When AsClSi (space group Pmn2_1) is calculated with r2SCAN+rVV10, the frequency of the softest optical mode at the Brillouin-zone center is 83 cm-1 and the highest Γ-point phonon frequency including LO–TO splitting is 540 cm-1.